Computed values

When randomly distributed O interstitials in Al3Sc [#221] (5.8 for every 100 atomic sites of the perfect crystal) is calculated with r²SCAN on PBEsol geometries, the approximate percentage of the projected density of states at EF on Sc atoms is 67 %, the approximate percentage of the projected density of states at EF on Al atoms is 30 % and the approximate percentage of the projected density of states at EF on O atoms is 3 %.